Calculated properties

Compound & Space group & System & Functional & Remark & Result \\
\hline
(11-20) Cu2NiCo surface & No. 166 & thickness t = 3.7 Å & r2SCAN meta-GGA & - & density of states within about 0.2 eV of the Fermi level 0.632 states/eV per atom; spin polarisation near the Fermi level -53.34 %; largest spin moment on one atom 2.028 μB \\
CoRb5TeO2 & No. 123 & Ca_Rb (10-fold site), on 1 of 20 sublattice sites & HSE06 hybrid DFT & - & largest spin moment on one atom 1.954 μB \\
(100) Ba2OHI surface & No. 12 & thickness t = 18.2 Å & HISS & - & electron affinity 1.26 eV \\
2H-CuAlO2 & P63/mmc & Ge substituting for Cu, 1 in 8 & MS0 & doubtful: it includes the strain energy of another functional's geometry & substitution energy 0.66 eV \\
Sc4Sb3Se & No. 65 & Sn_Sb (site 1 of 2), on 1 of 12 sublattice sites & GGA-PBEsol & - & substitution energy 0.83 eV \\
(100) CuPtRhNb surface & No. 119 & thickness t = 3.9 Å & GGA-PBEsol & - & surface energy 2.65 J/m² \\
SnGe7Se7Te & No. 25 & neutral v_Ge (site 1 of 5), 32-atom supercell, referenced to the pure elements & optPBE-vdW & doubtful: it includes the strain energy of another functional's geometry & formation energy 0.82 eV \\
NiO2 & No. 186 & isolated sheet, 4 layers thick & rVV10 & - & theoretical smallest direct gap 1.088 eV \\